Computed values

Within r2SCAN+SOC, a (010)-oriented intermetallic WIrRh surface (P2_1/m, monoclinic) (slab thickness = 6.5 Å) is found to have an electron work function of 5.02 eV.